DFT results

With r²SCAN, we obtain for cubic MgGaF$_6$ in Fm$\bar{3}$m, No. 225 a mean spins with what they induce (F) of 0.17 μB.

With r2SCAN+U, we obtain for monoclinic CoCr$_3$(PO$_4$)$_4$ in Pm, No. 6 a mean spins with what they induce (Co) of 4 μB.

Calculations on cubic NbV$_4$Sn in F$\bar{4}$3m, No. 216 with r²SCAN yield a mean spins with what they induce (V) of 0.27 μB.

With r²SCAN, we obtain for orthorhombic Sr$_4$MnPdO$_8$ in Cmmm, No. 65 a mean spins with what they induce (Mn) of 3.1 μB.

With r²SCAN, we obtain for tetragonal Nd$_2$NiO$_4$ in I4/mmm, No. 139 a mean spins with what they induce (Ni) of 1.8 μB.

With r²SCAN, we obtain for tetragonal TiNbMnRh in P4mm, No. 99 a mean spins with what they induce (Mn) of 2.16 μB.

Calculations on rhombohedral MgMnTe$_2$ in R3m, No. 160 with r²SCAN yield a mean spins with what they induce (Mn) of 4.9 μB.

With r²SCAN, we obtain for orthorhombic PdGaF$_5$ in Immm, No. 71 a mean spins with what they induce (Pd) of 2 μB.